Ni3CuAl2 (P4/mmm), neutral Ni vacancy (next to 4 Al, 4 Cu and 6 Ni), 24-atom cell, from the pure elements | LAK (remark: doubtful: it includes the strain energy of another functional's geometry) | defect formation energy 0.9 eV
tetragonal CoMn$_4$Ti$_5$ (P4/mmm), (110) surface, d$_{slab}$ = 4.2 Å | PBEsol | work function 4.2 eV
monoclinic HgK$_2$Te$_2$ (C2/m), (010) surface, d$_{slab}$ = 10.6 Å | PBEsol | ionization energy 4.7 eV
BiTe$_4$Tl$_5$, (110)-cut slab, thickness ≈ 9 Å, indices referred to the ordered cell, In substituted for the outermost Tl | OFR2 | electron affinity 3.7 eV
tetragonal Ag$_2$Zr (I4/mmm), (100) surface, d$_{slab}$ = 8.8 Å | HSE06 | calculated band gap 0.0 eV
tetragonal PdPt$_5$ (P4/mmm), (110) surface, d$_{slab}$ = 5.9 Å | GAM (remark: doubtful: it includes the strain energy of another functional's geometry) | surface energy 1.6 J/m2
In3Al3Se2Te4 (Cm) | HSE06+D3 | density 4.670 g/cm³ | mean distance to the nearest neighbour 2.628 Å | lattice constant a 18.89 Å | lattice constant b 4.052 Å | lattice constant c 10.59 Å | β of the conventional cell 106.3 °
monoclinic Ba$_3$P$_4$Zn$_2$ (C2/m) | AM05 | energy of formation -0.9 eV/atom
MnSi2 (I4/mmm) | r²SCAN | density of states within about 0.4 eV of the Fermi level 0.211 states/eV per atom | spin polarisation near the Fermi level 78.21 % | largest spin moment on one atom 1.156 μB | orbital moment of the most magnetic element -0.002 μB
orthorhombic GeO$_4$Sn (Pmmm), (001) surface, d$_{slab}$ = 9.8 Å | LDA | electron affinity 6.0 eV
LaRu2GeP (I4mm), neutral Ru vacancy, 25-atom cell, from the pure elements | PBEsol | defect formation energy 1.8 eV
orthorhombic AlAs$_2$Ga (Imm2), (100) surface, d$_{slab}$ = 3.7 Å | LDA (remark: doubtful: it includes the strain energy of another functional's geometry) | surface energy 0.5 J/m2